* NiCu₂Al in No. 65, +3% isotropic strain within the (010) plane: PBE distance from Al to its farthest first-shell neighbor 2.797 Å, strain component in the direction normal to (010) -5.540 %